First-principles data

Al2MgO4(111) [No. 227], spinel structure, 18.7 Å slab, relaxed in the 1×1 cell, a corrugated cut whose sides interlock by 0.65 Å, with Mg outermost on one side and O on the other, on the side cut with Mg outermost, for the Al atom 2.17 Å below the outermost atom / DFT (r2SCAN) (remark: may depend on the slab's thickness) / atomic displacement along the outward surface normal from the bulk-truncated position -0.17 angstrom / in-plane displacement from the bulk position 0.23 angstrom / q_Bader 2.48 e / minimum Al-O distance 1.813 angstrom / local magnetic moment 0.00 μ_B
splitting of chemisorbed CH2CHNH2 into adsorbed CHCHNH2 and a hydrogen adatom on Al-terminated Ni2Al3(10-11) / RPBE//rev-vdW-DF2 (remark: not checked against measurements) / Δ_rE for separately adsorbed species 0.31 eV
atomic N adsorbed on clean Ru(10-10), coverage of 1.09 nm⁻² / vdW-DF2 (remark: the same calculation in r2SCAN+rVV10 missed its lab check) / E_ads (negative for stable adsorption) -5.47 eV / adsorption energy per half N2 molecule consumed, free N2 as reference -0.36 eV
monoclinic HfO2, F–Sr complex (F_O–Sr_Hf), charge 0, spin 1/2, on the O site with 3 Hf at a mean 2.08 Å, about C1 symmetry, nucleus: Hf with 7 O at 2.03 to 2.27 Å, 3.91 Å from the atom with the most spin / r2SCAN on HSE06 geometries (remark: this charge is never the stable one) / Voronoi spin population of the atom 0.006 electrons